Simulation summary

At the r2SCAN+rVV10 level, the reaction Ga(C2H5)2* → GaH(C2H5)* + C2H4(g) (β-hydride elimination; the group's β H atom goes to the Ga atom that bore the alkyl) at the two atoms of one dimer (Si-Ga(C2H5)2 and Si-H) on (2×1)-reconstructed Si(001) slab with the remaining surface sites capped by H atoms (simulation cell of area 2.36 nm²) (remark: the saddle covers only part of the step) shows a TS bond length of the new H-Ga bond of 1.66 angstrom, a TS bond length of the scissile C-H bond of 1.75 angstrom, a Ga-C distance at the transition state (a bond that the reaction breaks, shorter of two) of 2.16 Å, a Ga-C distance at the transition state (a bond that the reaction breaks, longer of two) of 2.29 Å and a lower limit of the transition-state imaginary vibrational frequency of 638 cm^-1.

According to r2SCAN+rVV10, the reaction C2H5* → H* + C2H4(g) (β-hydride elimination; the group's β H atom goes to a surface Ga atom that is two bonds from its site) at two neighbouring top atoms (Ga-C2H5 and Ga-H) on (0001) surface of GaN, hydrogen-terminated away from the reaction site (0.75 ML H coverage, 1.05 nm² surface cell) has a d(H–Ga) at the TS (bond formed) of 1.59 angstrom, a TS bond length of the C–H bond that is cleaved of 1.94 angstrom, a TS bond length of the shorter of the two Ga–C bonds that are cleaved of 2.19 angstrom, a TS bond length of the longer of the two Ga–C bonds that are cleaved of 3.04 angstrom and a lower limit of the transition-state imaginary frequency of 281 cm^-1.